Simulation summary

Compound, Space group, System, Theory, Result, measured
YNiSiN, P4/nmm, -, PBEsol, lowest optical phonon at the zone centre (negative if imaginary) 139.2 cm⁻¹; resistivity from phonons at 300 K (in the basal plane) 24.23 μΩ cm; resistivity from phonons at 300 K (along c) 26.17 μΩ cm; electron-phonon coupling constant λ 0.301; electrons' mean free path at 300 K 7.623 nm, -
spinel Mg2SiO4, -, uniaxial strain ∥ [111]: +3%, r2SCAN, lowest optical phonon at the zone centre (negative if imaginary) 204.7 cm⁻¹; mean lattice thermal conductivity at 300 K 27.66 W/(m K); lattice thermal conductivity across the c axis at 300 K 28.13 W/(m K); lattice thermal conductivity along the c axis at 300 K 26.73 W/(m K); mean lattice thermal conductivity at 300 K with a single isotope of each element 28.45 W/(m K), "unstrained Mg2SiO4 (forsterite, Pnma): thermal conductivity = 5.03 W/(m K) (293 K), thermal conductivity = 3.3 W/(m K) (ceramic), thermal conductivity = 3.336 W/(m K) (ceramic)"
Cd3HgTe4, R3m, +0.75% uniaxial strain along [1-100], HSE06, lowest optical phonon at the zone centre (negative if imaginary) 21.80 cm⁻¹, -
CoPt7, I4/mmm, -, MACE-MPA-0 (machine-learned potential), lowest optical phonon at the zone centre (negative if imaginary) 76.35 cm⁻¹, -
Mg3ZnO4, P-43m, -, PBEsol, lowest optical phonon at the zone centre (negative if imaginary) 178.7 cm⁻¹; mean lattice thermal conductivity at 300 K 37.07 W/(m K); mean lattice thermal conductivity at 300 K with a single isotope of each element 40.10 W/(m K), -
AuInTe4, C2/m, "+3% biaxial strain in the (001) plane, other dimensions held", PET-OMat-S (machine-learned potential), lowest optical phonon at the zone centre (negative if imaginary) 30.98 cm⁻¹, -
LuAuSSe, R-3m, -, PET-OMAD-S (machine-learned potential), lowest optical phonon at the zone centre (negative if imaginary) -45.02 cm⁻¹, -
Ir3Zn, Pmmm, -, PBEsol, lowest optical phonon at the zone centre (negative if imaginary) 120.9 cm⁻¹; electron-phonon coupling constant λ 0.354; electrons' mean free path at 300 K 6.173 nm, -